Calculations on In₄SnO₈ [C2/m] (under uniaxial strain of -2.4% in the [001] direction, other dimensions fixed) with PBEsol yield an elastic strain energy of 4.530 meV atom⁻¹ and a tension-positive uniaxial stress of -4.150 GPa.
Calculations on Mg2Si2GeO8 [C2] with r²SCAN yield a ⟨d⟩ from the Si site to its 6 NNs of 1.792 Å.